r2SCAN gives AgFe₂F₇ (space group P-1, #2) a formation energy of -2.31 eV per atom.
the study of a defect in HSE06 (with r2SCAN's lattice and size correction) gives H in an interstitial position (Hᵢ) in Ti₂SnO₆ (space group C2/c, #15) a defect's donor level by HSE06, below the conduction-band bottom of 0.43 eV, a defect's deepest level by HSE06, from the nearer band edge of 0.43 eV and a formation energy of interstitial H⁺ at the valence-band top, from H2 gas, by HSE06 of -2.45 eV.
r2SCAN+rVV10 gives NaBa₅As₂O (space group I4/mcm, #140) (remark: the magnetic order is undecided) a largest atomic moment of 0.09 μB, a magnetisation of 0.03 T and a size of the spin polarisation at Fermi level of 76 %.
r2SCAN+rVV10 gives Rb₂GdScO₄ (space group P2/m, #10) a density of 5.68 g/cm³, an energy above competing phases of 32 meV/atom and a cohesive energy of 5.63 eV/atom.